| formula | case | method | remark | vibrational frequency in the harmonic approximation [cm-1] |
|---|---|---|---|---|
| amorphous SiO2 surface carrying 4.1 × 10¹⁴ OH/cm² | band of the rock of CH3 bonded to Si (the 2nd highest in wavenumber of 3 such; one mode per cell) at the reacting site after the step O-H* + SiMe3Cl → O-SiMe2Cl* + CH4, 1.5 nm² cell | rev-vdW-DF2 | such values missed their lab check in r2SCAN+rVV10; one small patch, and a learned potential made the glass; the product may have lower forms | 734 |
| hydroxylated m-HfO2(-111) with 2.3 terminal and 2.3 bridging OH groups per nm² | band of the O-H stretch of OH bonded to two Hf (one mode per cell) at the reacting site after the step O-H* + HfBr4 → O-HfBr3* + HBr, 1.3 nm² cell | rev-vdW-DF2 | such values missed their lab check in r2SCAN+rVV10; the product may have lower forms | 3650 |